Computed values

DFT-PBEsol run on Hg2Rh3P in P4132, #213 finished: formation energy from the elements = -0.29 eV/atom